We ran DFT-r2SCAN on CoPt3 (Pm-3m) and found that its density is 18.44 g cm⁻³, its energy above the lowest-energy combination of other phases is -3 meV per atom, its cohesive energy Ec is 5.58 eV/atom and its DOS at EF is 0.79 per eV per atom. We ran DFT-r2SCAN on rhombohedral Ti4InS8 (No. 166) and found that its density is 3.36 g cm⁻³, its energy above the lowest-energy combination of other phases is 13 meV per atom, its cohesive energy Ec is 4.87 eV/atom and its DOS at EF is 0.32 per eV per atom. When monoclinic Hg2Pd5Mn (No. 12) is calculated with DFT-r2SCAN, the density is 12.63 g cm⁻³, the energy above the lowest-energy combination of other phases is 23 meV per atom, the cohesive energy Ec is 3.36 eV/atom and the DOS at EF is 0.36 per eV per atom. We ran HSE06+D3 on tetragonal Sn3NiSb4 (No. 121) and found that its density is 6.15 g cm⁻³ and its energy above the lowest-energy combination of other phases is 181 meV per atom. We ran DFT-r2SCAN on Na6Sr4TaSbO12 (F222) and found that its density is 4.95 g cm⁻³, its energy above the lowest-energy combination of other phases is 13 meV per atom and its cohesive energy Ec is 4.86 eV/atom. We ran DFT-r2SCAN on ilmenite-type VCuO3 (No. 148) and found that its density is 5.47 g cm⁻³, its energy above the lowest-energy combination of other phases is -4 meV per atom and its cohesive energy Ec is 5.33 eV/atom. We ran DFT-r2SCAN on tetragonal Ba3GeO5 (No. 123) and found that its density is 6.40 g cm⁻³, its energy above the lowest-energy combination of other phases is 137 meV per atom and its cohesive energy Ec is 5.29 eV/atom. In experiments on Ba3GeO5 (tetragonal), the density is 5.79 g/cm³. When tetragonal silver hydrogen fluoride (No. 127) is calculated with DFT-r2SCAN, the density is 5.47 g cm⁻³, the energy above the lowest-energy combination of other phases is 12 meV per atom and the cohesive energy Ec is 3.16 eV/atom.